DFT-LDA run on an SnS-type monolayer of PbSnSeTe (Sn and Se above, Pb and Te below), uniform polarization reversal at fixed lattice (remark: not checked against measurements) finished: switching barrier = 18.05 meV per 4-atom cell
r²SCAN+rVV10 run on V_Mo near the a-HfO₂/1L-MoS₂ interface, 3.0 Å into the monolayer MoS2 from interface 1, at a site bonded to 6 S (remark: one site in one model; includes a wider rearrangement of the stack; the carrier is trapped on other atoms nearby; not converged with the cell's size; the same calculation in HSE06 missed its lab check) finished: effective correlation energy U (charge +3) = 0.46 eV, effective correlation energy U (charge +2) = 0.10 eV, effective correlation energy U (charge +1) = 0.45 eV, effective correlation energy U (charge 0) = 0.03 eV, effective correlation energy U (charge -1) = 0.02 eV
r²SCAN run on cubic BAs (F-43m), interstitial H, net spin 1 μB at charge 0 and 0 μB at charge -1, in a metastable form at charge -1 (remark: such energies were too low in their lab check) finished: vertical emission energy if radiative (electron capture at charge 0) = 0.06 eV, vertical photoionization energy (electron release from charge -1) = 0.29 eV, vertical emission energy if radiative (hole capture at charge -1) = 1.08 eV, vertical photoionization energy (hole release from charge 0) = 1.32 eV
optB88-vdW//rev-vdW-DF2 run on the reaction Ru(tmm)(CO)2* → Ru(CO)2* + tmm* on Al/Ru-terminated RuAl(110), tmm: trimethylenemethane (remark: the same calculation in rev-vdW-DF2 missed its lab check) finished: activation barrier from the adsorbed reactant = 0.46 eV
PBEsol on HSE06 geometries run on monoclinic hafnium oxide, Al_Hf-Cuᵢ associate, charge -1, spin 1/2, about C1 symmetry, nucleus: O with 4 Hf at 2.08 to 2.29 Å, 2.47 Å from the atom with the most spin (remark: this charge is never the stable one) finished: isotropic ¹⁷O hyperfine coupling a = -33.3 MHz, axial ¹⁷O hyperfine coupling b (A∥ = a + 2b) = -8.67 MHz, quadrupole coupling eQVzz/h of ¹⁷O = -0.77 MHz, net spin on the atom (in its Voronoi cell) = 0.069 electrons
RPBE on r²SCAN geometries run on VN (vanadium nitride) (P6̄m2, hexagonal), vacancy-assisted Na migration, on V's site, paired with a vacancy of V (remark: not checked against measurements; a structure wasn't relaxed in its final electronic state) finished: solute-vacancy binding energy (positive if they attract) = 0.53 eV
r²SCAN on HSE06 geometries run on wurtzite GaN (P63mc), As on N's site next to Zn on Ga's site, charge 0, spin 1/2, about Cs symmetry, nucleus: As with 3 Ga at 2.28 to 2.29 Å and 1 Zn at 2.37 Å, part of the defect and with the most spin finished: quadrupole coupling eQVzz/h of ⁷⁵As = 194 MHz, net spin on the atom (in its Voronoi cell) = 0.434 electrons
r²SCAN+rVV10 run on alpha-cristobalite SiO₂ (101) surface carrying 4.9 × 10¹⁴ single silanols/cm², band of the torsion of OH bonded to B (mixed with the bend of OH bonded to Hf and Si; one mode per cell) at the reacting site after the step B-O-H* + Hf(NMe2)4 → B-O-Hf(NMe2)3* + HNMe2 (earlier: BCl3 binds at O-H and loses Cl as HCl, then H2O replaces the grafted group's Cl with OH, releasing HCl (twice)), 1.6 nm² cell (remark: not checked against measurements; the product may have lower forms; less sure, as it couples to atoms that were held) finished: infrared intensity (per cell, field normal to the surface) = 9.2 km/mol
DLPNO-CCSD(T)/CBS//B3LYP-D4 plus ωB97M-V/SMD solvation with no outer waters run on complex formation in aqueous solution according to [Cu(H₂O)₄]⁺ + C₆H₁₈N₄ ⇄ [Cu(C₆H₁₈N₄)]⁺ + 4 H₂O, ligand, in any protonation state: triethylenetetramine (remark: the same calculation in ωB97M-V/SMD missed its lab check; the method's mean absolute error on like measurements is 9.5 log units) finished: log10 of the binding constant at 25 °C = 25.7
HSE run on CH₃-for-Se substitution in a suspended 2H-MoSe₂ monolayer (remark: the same atoms are lower as another defect; such sites, shapes and spins missed their lab check) finished: net spin moment (charge +1) = 0.0 μB, net spin moment (charge 0) = 1 μB
r²SCAN run on zinc-blende cadmium telluride, V_Te-Hᵢ associate, charge -1 (remark: such values missed their lab check, which had only other elements) finished: initial-state Cd 3d binding-energy shift from the perfect crystal (mean over 2 atoms 4.9 Å from the defect's centre) = -0.21 eV, initial-state Te 3d binding-energy shift from the perfect crystal (mean over 4 atoms 5.2 Å from the defect's centre) = -0.42 eV, initial-state Cd 3d binding-energy shift from the perfect crystal (mean over 2 atoms 6.2 Å from the defect's centre) = -0.33 eV
r²SCAN run on amorphous ternary oxide containing gallium and zinc in a mole ratio of 1 to 1, O atom (bonded to 2 Ga and 1 Zn; 1.96 Å from the defect) at an O vacancy (charge +2; the missing O was bonded to 2 Ga and 1 Zn; nearest metals Ga at 2.0 Å, Ga at 2.1 Å, Zn at 2.5 Å, Ga at 3.3 Å and Ga at 3.4 Å) (remark: such values missed their lab check; a learned potential made the glass) finished: quadrupole coupling C_Q of ¹⁷O = 6.54 MHz, field-gradient asymmetry η = 0.24
r²SCAN on r²SCAN+rVV10 geometries run on (0001)-oriented wurtzite-phase ZnO, surface-hydroxylated to 5.6 bridging OH groups/nm², O atom (bonded to O and 2 Zn of the surface) of adsorbed atomic O, coverage 0.92 per nm² (remark: the slab has an unscreened polarization field; a bond of the surface opens) finished: Bader charge of O (ground state) = -0.65 e
r²SCAN ΔSCF on r²SCAN+rVV10 geometries run on surface-hydroxylated anatase TiO₂(001) (4.7 OH_t/nm²), surface O atom (bonded to 2 Ti; 1.5 Å below the adsorbate-free surface's top heavy atom) beside intact adsorbed TiCl4, coverage 0.78 per nm² (remark: its lab check passed, but had no case like this; the real surface's full reconstruction is left out; a bond of the surface opens) finished: core-level O 1s binding energy (from the vacuum level of the adsorbate-free surface, calibrated to one measured line) = 535.36 eV, core-level O 1s binding-energy shift (relative to the substrate's own line) = -0.29 eV, initial-state part of the O 1s shift (relative to the substrate's own line) = -0.33 eV, final-state (screening) part of the O 1s shift (relative to the substrate's own line) = 0.04 eV
spin-polarized r²SCAN+rVV10 on geometries relaxed without spin run on a shorted capacitor of tetragonal (P4mm) PbZr0.5Ti0.5O3 (001) between V(001) electrodes, 16 cation planes thick, ending in (Zr,Ti)O2 below and PbO above, ordered alloy, bcc V strained to fit the film, single domain, polarized toward the top interface (remark: the same calculation in HSE06 missed its lab check; the electrode is strained by up to 5.3%; a band edge is near the Fermi level in r2SCAN+rVV10, so carriers may spill into the film) finished: electron barrier (interface that the polarization points away from) = 0.20 eV, electron barrier (interface that the polarization points toward) = 0.59 eV, hole barrier (interface that the polarization points away from) = 2.60 eV, hole barrier (interface that the polarization points toward) = 2.21 eV
HSE run on a-ZrO₂-coated a-Al₂O₃, Al atom (bonded to 4 O at 1.75 to 1.77 Å; 2.2 Å from the defect's centre; 3.2 Å into the amorphous Al2O3 from the interface) at an O vacancy (charge +2; 1.1 Å into the amorphous Al2O3 from the interface) in a stack (remark: one small model of the interface) finished: intrinsic-atomic-orbital (IAO) charge of Al (ground state) = 1.35 e
r²SCAN run on Mg on Ga's site with added H near the interface of Al2O3 on GaN(0001), 6.2 Å into the GaN from interface 1, the Ga face, (0001), of GaN against Al2O3 (remark: one site in one model; not checked against measurements) finished: binding energy (positive if bound) relative to interstitial H 5.1 Å into the GaN (Fermi level at the VBM of GaN) = 0.82 eV, binding energy (positive if bound) relative to interstitial H 5.1 Å into the GaN (Fermi level at mid-gap of GaN) = 0.82 eV, binding energy (positive if bound) relative to interstitial H 5.1 Å into the GaN (Fermi level at the CBM of GaN) = 0.60 eV
r²SCAN+rVV10 run on ferroelectric Pca2_1 HfO₂(001) film sandwiched between N-terminated HfN(111) electrodes under short-circuit conditions, 8 cation planes thick, rock-salt HfN strained to fit the film, abrupt single-domain model, polarization counted from cubic fluorite (remark: not checked against measurements; the electrode is strained by up to 5.8%; an electrode reconstructed) finished: out-of-plane zero-field polarization of the structure in the film's middle (counted from cubic fluorite) = 58.1 μC/cm², electric displacement field in the film's middle = 58.8 μC/cm², out-of-plane strain in the film's middle (relative to the bulk at the same in-plane lattice) = -0.6 %
r²SCAN run on Au at the coincidence interface of Ru(0001) with Ti-terminated TiN(111), one solute atom per 1.01 nm², matched at 16:13 surface cells, rotated by 13.9°, TiN strained by 0.3% and 0.3% (remark: this method missed its lab check; an idealized interface, with no sites tried inside the TiN; the conductor would break within itself first) finished: Rice-Wang change in the work of separation per solute atom (negative if embrittling) (solute on the Ru fracture surface) = -0.69 eV, change in the work of separation per area (solute on the Ru fracture surface) = -0.11 J/m²
RPBE//rev-vdW-DF2 run on CH₃NH₂ adspecies on the Al termination of Ni₂Al₃(101̄1) (remark: the same calculation in rev-vdW-DF2 missed its lab check) finished: adsorption energy (negative if bound) = -0.81 eV, formation energy (against CH4(g), NH3(g) and H2(g)) = 0.35 eV
GGA-PBEsol run on diffusion of the pair of substitutional In and a vacancy on Ni sites along the Σ3 (112)[11̄0] symmetric tilt grain boundary in CsCl-type NiAl (remark: not checked against measurements; a path might leave an antisite behind; a lower path may exist) finished: migration barrier (along [1-10]) = 2.54 eV, migration barrier (along [11-1]) = 3.25 eV, migration barrier in the easiest direction minus the bulk's = -0.07 eV, migration barrier in the easiest direction minus the bulk's, plus the segregation energy = -1.21 eV
ωB97M(2) with measured sublimation enthalpies and rev-vdW-DF2's formation energy of the solid run on reaction 1/2 [CoCl2]2(g) + 5/2 SiH4(g) → CoSi2(s) + 1/2 SiCl4(g) + 5 H2(g) (remark: the same calculation in ωB97M-V missed its lab check) finished: reaction enthalpy at 298 K = -3.50 eV
rev-vdW-DF2 run on Si₃H₈* → SiH₃SiH₂* + SiH₃* on tetragonal MoSi₂(112) (Si-terminated) with 6.5 Br/nm² preadsorbed, 1.24 nm² cell (remark: this method missed its lab check on clean surfaces' barriers; the surface itself rearranges; the layer rearranges into a higher form than its reference, and a lower one may exist; the layer has a lower arrangement that the search missed; the barrier may be too high, as the path starts above the reactants' lowest state) finished: reverse activation barrier from the separately adsorbed products = 1.68 eV
r²SCAN run on amorphous In-Ga oxide (In:Ga = 1:2), O atom (bonded to 3 Ga; 3.71 Å from the defect) at interstitial H (charge -1; as a hydroxyl; nearest metals Ga at 2.5 Å, In at 2.7 Å, Ga at 2.8 Å, Ga at 3.0 Å and In at 3.1 Å) (remark: not checked against measurements; a learned potential made the glass; metals trap two of the electrons, and in HSE06 such forms are almost never as stable as charge +1; without the cell's charged background, about 0.2 eV higher per unit of positive charge; with the core hole its sign may differ) finished: initial-state O 1s binding-energy shift (relative to its element's mean in the defect-free film) = 0.84 eV, initial-state O 1s binding-energy shift (relative to the same atom without the defect) = -0.12 eV
RPBE//r²SCAN+rVV10 run on Cl-terminated Ge(001)-(2×1), neutral Te atom on Ge's site, 1.28 nm² cell (remark: r2SCAN+rVV10 missed its lab check; includes a rearrangement of the surface) finished: segregation energy from the ninth atomic layer to the third atomic layer (under a dimer row) (negative if favourable) = -0.85 eV
GGA-PBEsol run on substitutionally Se-doped Σ5 (210)[001] symmetric tilt GB in fcc Cu, one Se atom per 0.14 nm² of boundary, pulled along its normal at 0 K with the lateral lattice held, 30-site bicrystal 3.6 Å across at its narrowest with boundaries 12 Å apart, strain counted from the clean bicrystal's length, tension positive (remark: a rearranged structure's, as it has already given way in part) finished: normal stress (at 15% strain) = 7.0 GPa, normal stress (at 18% strain) = 9.6 GPa, normal stress (at 18.75% strain) = 9.8 GPa
GGA-PBEsol run on 4H-SiC(0001) with one Si–OH bond at every outermost Si atom, band of the Si-O stretch of O bonded to Hf and Si (mixed with the Si-O stretch of OH bonded to Si; one mode per cell) at the reacting site after the step O-H* + HfCl4 → O-HfCl3* + HCl, 1.0 nm² cell (remark: an idealized termination; the product may have lower forms) finished: mean length of the stretching bonds = 1.634 Å
HSE run on zinc-blende gallium phosphide, Re_Ga center, in its lowest form at each charge (remark: not checked against measurements) finished: change in formation energy at a hydrostatic volume change of -1.5% (charge 0) = -15 meV, change in formation energy at a hydrostatic volume change of +1.5% (charge 0) = 16 meV, change in formation energy at -2% biaxial strain in the (001) plane in the most favourable orientation (charge 0) = -25 meV, change in formation energy at +2% biaxial strain in the (001) plane in the most favourable orientation (charge 0) = 22 meV, change in formation energy at -1% strain under uniaxial stress along [110] in the most favourable orientation (charge 0) = -6 meV, change in formation energy at +1% strain under uniaxial stress along [110] in the most favourable orientation (charge 0) = 5 meV
r²SCAN run on amorphous indium gallium zinc oxide with an atomic ratio of In:Ga:Zn = 1:1:4, O atom (bonded to 4 Zn; 3.00 Å from the defect) at an O vacancy with one H 3.4 Å away (charge -1; as H on metal; the missing O was bonded to 1 Ga and 2 Zn; the metals nearest to the vacant site are Zn at 1.6 Å, Zn at 1.7 Å, Zn at 2.1 Å, Zn at 2.2 Å and Zn at 3.3 Å) (remark: not checked against measurements; a learned potential made the glass; it may ionize in a larger cell; metals trap two of the electrons, and in HSE06 such forms are almost never as stable as charge +1; includes a lasting rearrangement of the glass; without the cell's charged background, about 0.2 eV higher per unit of positive charge; with the core hole its sign may differ) finished: initial-state O 1s binding-energy shift (relative to its element's mean in the defect-free film) = -0.07 eV, initial-state O 1s binding-energy shift (relative to the same atom without the defect) = -0.07 eV
HISS run on a regular Si-Si bond near the interface of SiO2 on Si(001) (model 2), 1.9 Å into the Si from interface 1, total charge 0, reaction: Si-Si + HF → Si-F + H-Si (remark: one path at one site in one model; an end point may not be fully relaxed; the path dips below its start; the reactants have a lower arrangement; not checked against measurements) finished: forward barrier = 1.75 eV, reaction energy (final less initial state) = -1.00 eV
r²SCAN on r²SCAN+rVV10 geometries run on unsupported 6-cation-layer slab model of the rutile (P42/mnm) TiO₂ (110) surface, 2×1 cell, bare, doped with 1 Ca for Ti and 1 O vacancy per 38 Å² cell, dopants in the outermost cation layer (remark: the same calculation in r2SCAN+rVV10 missed its lab check) finished: segregation energy from the film's middle (negative if favorable) = -1.412 eV per Ca
r²SCAN ΔSCF on r²SCAN+rVV10 geometries run on adsorbate-free Co (0001) facet, C atom (bonded to 3 H and Al) of intact adsorbed AlMe2Cl, coverage 1.19 per nm² (remark: not checked against measurements; partly dissociated, with a bond stretched by over 18%; at best metastable, as a reacted form is lower; the hole is probably overscreened in this small cell) finished: core-level C 1s binding-energy shift (relative to C bonded to 3 H and Al in gaseous AlMe2Cl, after adding the adsorbate-free surface's work function) = -1.36 eV, final-state (screening) part of the C 1s shift (relative to C bonded to 3 H and Al in gaseous AlMe2Cl, after adding the adsorbate-free surface's work function) = -1.91 eV